At the DFT-PBEsol level, Ag4In3La2Zn (Amm2, no. 38) (shear strain of +2.25% between the [100] and [010] directions) shows a lowest optical phonon at the zone centre (negative if imaginary) of 16.96 cm⁻¹. At the vdW-DF3-opt2 level, CsH2KS2 (Pm, no. 6) (+2% biaxial strain parallel to (100), zero out-of-plane strain) shows a computed smallest direct gap of 2.720 eV.